Computed values

| compound | system | functional | remark | core-level Ga 2p3/2 binding energy (from the vacuum level of the adsorbate-free surface, calibrated to one measured line) [eV] |
|---|---|---|---|---|
| amorphous InGaZnO$_{4}$ surface at a coverage of 6.9 OH per nm² | surface Ga atom (bonded to 3 O, and to O of the adsorbate; 1.2 Å below the adsorbate-free surface's top heavy atom) beside intact adsorbed AlMe2(OiPr), coverage 0.86 per nm² | HSE06 ΔSCF on r²SCAN+rVV10 geometries | its lab check passed, but had no case like this; one small patch, and a learned potential made the glass; the surface is metastable, as it has a lower form; its calibration, in a metal, may not carry over; a bond of the surface opens | 1122.47 |